First-principles data

- CoCsF3 [P63/mmc], (11-20) surface, 6.2 Å film: r2SCAN meta-GGA computed E_gap 1.4 eV